Compound & Case & Method & Cleavage energy [J/m²] \\
\hline
tetragonal PbO & free-standing 2D crystal, 3 layers & rev-vdW-DF2 & 0.29 \\